We ran r2SCAN meta-GGA on Rb5H3Cl2 in C2/m and found that its a is 15.49 Å, its b lattice parameter is 4.381 Å and its cell length c is 11.14 Å.
When the Sc-Ir-Ga compound Sc3Ir2Ga4 in C2/m is calculated with PET-MAD-S 1.6 (machine-learned potential), the isotropic shear modulus μ (Hill approximation) is 52.71 GPa, the Young's modulus E in the Hill approximation is 137.6 GPa, the Voigt-Reuss-Hill Poisson ratio ν_VRH is 0.306, the longitudinal sound speed in the polycrystalline material is 4.661 km s⁻¹, the shear sound speed (polycrystalline) is 2.466 km s⁻¹ and the elastic-constant Debye temperature TD is 319.2 K.
We ran DFT-LDA on ZrHf2S2Se4 in P3m1 and found that its calculated largest eigenvalue gap in the neighborhood of the Fermi level is 0.266 eV and its calculated energy of the lowest unoccupied state relative to the highest occupied state is 0.266 eV.
We ran DFT (PBEsol) on TaCo2Ni in R-3m and found that its a is 5.112 Å, its cell length c is 18.52 Å, its volumetric mass density is 12.74 g cm⁻³, its mean nearest-neighbour distance is 2.461 Å and its shortest interatomic distance is 2.415 Å.
When magnesium scandium tantalum oxide (Mg2ScTaO6) in R3 is calculated with HSE06 hybrid DFT, the a is 5.200 Å and the cell length c is 14.04 Å.
When Zr(Au)⁰ in Zr-Au-Ga compound Zr4AuGa in P4/mcc (24-atom simulation cell) is calculated with r2SCAN meta-GGA, the density of states within about 0.4 eV of the Fermi energy is 1.072 states/eV per atom.
We ran SCAN+rVV10 on ordered OsAl0.5In0.5O4 in P-1 and found that its magnetic moment per atom is 0.17 Bohr magnetons per atom.
When V(Se)⁰ (site 5 of 6) in ordered PtS0.6Se1.2Te0.2 in P3m1 (45-atom supercell, referenced to the pure elements) is calculated with rVV10, the ΔEf is 1.72 eV.
When weberite-type TaY3O7 in C222_1 is calculated with MACE-MPA-0+D3(BJ) (machine-learned potential), the isotropic shear modulus μ (Hill approximation) is 81.82 GPa, the Young's modulus E in the Hill approximation is 205.9 GPa, the Voigt-Reuss-Hill Poisson ratio ν_VRH is 0.258, the longitudinal sound speed in the polycrystalline material is 6.314 km s⁻¹, the shear sound speed (polycrystalline) is 3.605 km s⁻¹ and the elastic-constant Debye temperature TD is 501.9 K.
When a (110)-oriented surface of Ir-Co-Al compound Ir4CoAl5 in P4/mmm (film 8.4 angstroms in thickness) is calculated with DFT (PBEsol), the vacuum work function is 5.12 eV.
When RuGeSi in P4/nmm is calculated with DFT (PBEsol), the average volume per atom is 15.0 Å3/atom.
When the (010) surface of Y2BiSbO8 in Cmmm (10.8 Å film) is calculated with r2SCAN meta-GGA, the conduction band minimum below the vacuum level is 6.44 eV.
When ordered PuSb0.25P0.75 in Pm-3m is calculated with DFT (PBEsol), the volumetric mass density is 10.41 g cm⁻³, the mean nearest-neighbour distance is 2.874 Å, the a is 5.748 Å, the mean Sb–neighbor distance (6 nearest neighbors) is 2.874 Å and the mean P–neighbor distance (6 nearest neighbors) is 2.874 Å.
When Sr2Mg6Sn3 in P-62m is calculated with vdW-DF2 (remark: doubtful: it includes the strain energy of another functional's geometry), the formation energy is -0.31 eV per atom.
We ran r²SCAN-L on calcium cadmium oxide (Ca2CdO3) in P-3m1 (remark: doubtful: it includes the strain energy of another functional's geometry) and found that its formation energy is -2.53 eV per atom.
We ran HSE06 hybrid DFT on the KCsSiH6(110) surface in F-43m (film 8.6 angstroms in thickness) and found that its conduction band minimum below the vacuum level is 1.82 eV.